DFT results

1. fcc Ir (Fm-3m), +3% biaxial strain in the (110) plane, other dimensions held: PET-OMAD-S (machine-learned potential) E(ε) − E(0) 62.83 meV/atom, direction-averaged in-plane stress σip (positive for tension) 22.58 GPa